α-cristobalite SiO2(101) with 4.9 Q³ silanols/nm², Cl atom (bonded to W; one of 3 alike) of intact adsorbed WCl5, θ = 0.61 nm⁻²
functional: r2SCAN ΔSCF on r2SCAN+rVV10 geometries
remark: not checked against measurements
Cl 2p3/2 BE shift, initial-state part (reference: Cl bonded to H in gas-phase HCl): 0.04 eV